Computed values

hybrid DFT (HSE06) predicts that Ba2HoCu3O6 [P4/mmm] (remark: 4f moments left out) has a maximum atomic magnetic moment μ_max of 0.67 Bohr magnetons and a magnetization of 0.00 T. DFT (r2SCAN) gives Ir1 Ni1 Sc1 Si3 [I4/mmm] a density ρ of 7.02 g cm⁻³, a signed distance to the hull of all other phases (positive above) of 36 meV atom⁻¹, an atomization energy per atom of 5.75 eV atom⁻¹ and a density of states at the Fermi level of 0.34 per eV per atom. r2SCAN+rVV10 gives chalcopyrite CuGaSe2 a bulk modulus B of 73 GPa. In experiments on it, the bulk modulus is 71 GPa (chalcopyrite). r2SCAN+U gives B1 Mg2 Ni1 O5 [Pbam] a net spin moment of 0.0 μB per atom. r2SCAN+rVV10 gives TlSbO3 [P-31c] a hot-hole polar optical phonon emission time of 3.7 fs, a hot-hole energy loss rate via polar optical phonon emission of 14.340 eV/ps, a m* of hot holes of 0.894 m0 and a dielectric factor 1/ε_∞ − 1/ε_0 in the Fröhlich cooling rate of 0.1414. r2SCAN+rVV10 gives Be4 Mn1 Ni3 [P4/mmm] a net spin moment of 0.0 μB per atom. r2SCAN+rVV10 gives K3La5As6 [R3] a density ρ of 5.16 g cm⁻³, a signed distance to the hull of all other phases (positive above) of 159 meV atom⁻¹ and an atomization energy per atom of 4.31 eV atom⁻¹. HSEsol gives ZnAl2Sb2Te [Imm2] a calculated E_g (direct) of 2.26 eV, a density ρ of 4.76 g cm⁻³ and a signed distance to the hull of all other phases (positive above) of 20 meV atom⁻¹. DFT (r2SCAN) predicts that B6 Co7 Gd3 Ir2 [Cmmm] has a net spin moment of 1.1 μB per atom. DFT (r2SCAN) gives N1 Na1 Zn1 [P4/nmm] a ΔE_f of 0.0 eV atom⁻¹. DFT (r2SCAN) predicts that Al2 Nb1 Ti3 [I4/mmm] has a modulus of rigidity (G) of 58 GPa and an elastic modulus of 152 GPa. DFT (r2SCAN) predicts that Cs1 F6 U1 [R-3] (remark: the magnetic order is undecided) has a net spin moment of 0.1 μB per atom.